crystal; symmetry; case; theory; remark; work function [eV]
Mg3Ga; Pm-3m; (111) surface, 12.5 Å film; r²SCAN; -; 3.81
LaYIrGa; -; thin (010)-oriented layer, about 10 Å thick (on the ordered crystal's own axes); HSE06; -; 2.90
Mg2YPd4Al; R-3m; (11-20)-oriented surface, 11.3 Å film; HISS; -; 3.90
HfAu2Zn; -; thin (110)-oriented layer, about 9 Å thick, with Sc for the outermost Hf; GGA-PBEsol; -; 4.09
TiMo2S5Se; -; As_S (site 1 of 5) in a sheet, 1 in 15; r²SCAN; doubtful; 6.08
ScHf2Zn9; -; thin (100)-oriented layer, about 8 Å thick (on the ordered crystal's own axes), with Ga for the outermost Zn; r²SCAN; -; 4.17
AlB2P2As; I-4m2; (100)-oriented surface, 8.6 Å film; r²SCAN; -; 4.94
Zr2Sn; P4/nmm; (100)-oriented surface, 4.1 Å film; HSE06; doubtful; 3.64